First-principles data

crystal; symmetry; system; theory; remark; result
MgZnO2; I-42d; neutral O vacancy, under +0.75% of biaxial strain in the (001) plane, 32-atom cell, from the pure elements; DFT (PBEsol); -; E_form 4.81 eV
H2MnAsO5; C2/c; neutral O vacancy (next to 1 As and 1 Mn), 36-atom cell, from the pure elements; DFT-LDA; "not the ground state; doubtful: it includes the strain energy of another functional's geometry"; E_form 2.76 eV
(001)-oriented Ti₄Nb₃ surface; I4/mmm; 11.1 Å film; r2SCAN meta-GGA; -; calculated energy band gap 0.00 eV
Ti₃CuGa₃; C2/m; neutral Ga vacancy (next to 4 Ga and 7 Ti), 42-atom cell; r2SCAN+SOC; -; mean density of states in a window of roughly ±0.4 eV centred on E_F 0.719 states/eV per atom
HfSnO₄; P4̄2₁m; neutral Sn-on-Hf antisite, 24-atom cell; SG4; -; "calculated widest DOS gap near the Fermi level E_F 2.159 eV; calculated energy gap between occupied and unoccupied states 2.159 eV"
Y₃Ir₂AgIn₃; P31m; Zn dopant on an Ir site, 1 in 6; DFT (PBEsol); -; mean density of states in a window of roughly ±0.4 eV centred on E_F 0.570 states/eV per atom
(110)-oriented Tl₄ZrTe₄ surface; C2/m; 12.1 Å film; r2SCAN+rVV10; doubtful: it includes the strain energy of another functional's geometry; surface energy σ 0.43 J/m²
Na₂YTlBr₆; R3; -; HSE06 hybrid DFT; -; "unit cell dimension a 7.571 Å; lattice parameter c 20.77 Å"
HfTi2MoN4; P-3m1; (11-20) surface, 7.3 Å film; DFT (PBEsol); -; work function Φ 3.52 eV
(112̄0)-oriented Zr₄InSiC₂ surface; P6̄m2; 8.3 Å film; HSE06 hybrid DFT; -; work function Φ 2.82 eV
CaTiF6; Fm-3m; -; r2SCAN+D3(BJ); -; calculated energy band gap 5.41 eV
RhNi₃; I4/mmm; -; SevenNet-l3i5 (machine-learned potential); -; heat of formation 0.04 eV/atom
(010)-oriented HfH₂Se₂ surface; C2/m; 11.4 Å film; HSE06 hybrid DFT; -; calculated min. direct gap 1.867 eV
Hf8C4N; R-3m; -; AM05; -; mean density of states in a window of roughly ±0.4 eV centred on E_F 0.357 states/eV per atom
CaBi₂S₄; -; two-dimensional structure; HSE06 hybrid DFT; -; "calculated widest DOS gap near the Fermi level E_F 2.271 eV; calculated energy gap between occupied and unoccupied states 2.271 eV"
(100)-oriented HfTi₂Al₂ surface; P4/mbm; 14.7 Å film; optB88-vdW; -; work function Φ 4.08 eV
L12 NbRu₃; -; Au dopant on a Ru site, 1 in 24; HISS; -; mean density of states in a window of roughly ±0.4 eV centred on E_F 0.739 states/eV per atom
Ca₄Bi₂Sb; I4̄2d; In dopant on a Bi site, 1 in 8; rMS-RPBEl; doubtful: it includes the strain energy of another functional's geometry; ΔE_sub 0.58 eV
LiLa2AuO2Se2; P-4m2; Cd substituting for Li, 1 in 4; HSE06 hybrid DFT; -; "calculated widest DOS gap near the Fermi level E_F 1.696 eV; calculated energy gap between occupied and unoccupied states 0.000 eV"
ScGaAl₈N₁₀; Cm; -; r2SCAN meta-GGA; doubtful; harmonic mean of the directional hole effective masses 2.791 m0
iron sesquioxide; R3̄c; Sb dopant on a Fe site, 1 in 16; HISS; -; "net spin magnetization integrated over the cell 73 Bohr magnetons; highest spin magnetic moment among all atomic sites 4.235 Bohr magnetons"
NaLiMgZrSe₄; P2/m; -; MACE-MPA-0 (machine-learned potential); -; heat of formation -1.28 eV/atom
MgScCo₄B₄; P4/mmm; Ag dopant on a Mg site, 1 in 4; HSE06 hybrid DFT; -; mean density of states in a window of roughly ±0.4 eV centred on E_F 0.184 states/eV per atom
(001)-oriented LaSn surface; Cmcm; 6.6 Å film; r2SCAN meta-GGA; -; "average nearest-neighbor distance 3.131 Å; height difference between the highest and lowest nuclei in the film 4.600 Å; minimum atomic pair distance r_min 2.930 Å"
(111)-oriented β-cobalt metal surface; -; 8.0 Å film; PBEsol+SOC; -; net spin moment 1.67 μB per atom
Sr₂CaV₂O₇; Amm2; -; r2SCAN meta-GGA; -; average bond length from Ca to its 9 closest atoms 2.640 Å
Ta₅W₃; Im3̄m; -; EAM (force field); -; K_0 229 GPa
Hf2Au3; P4/nmm; (101) surface, 10.2 Å film; r2SCAN meta-GGA; -; mean density of states in a window of roughly ±0.2 eV centred on E_F 0.561 states/eV per atom
Al₃PAsSb; P1; Ti dopant on an Al site (site 6 of 6), 1 in 24; DFT (PBEsol); doubtful: the moment doesn't fit the electron count, so bands are partly filled on this k-mesh; "net spin magnetization integrated over the cell 0.754 Bohr magnetons; highest spin magnetic moment among all atomic sites 0.451 Bohr magnetons"
InGa₂Al₂P₃Sb₂; C2; -; N12-SX; -; calculated energy band gap 1.31 eV
CuIrS₂; -; slab cut parallel to the (112̄0) plane, about 14 Å thick (on the ordered crystal's own axes); HSE12; -; calculated energy band gap 1.45 eV
TiTaW; P3m1; (11-20) surface, 11.3 Å film; vdW-DF; -; work function Φ 4.21 eV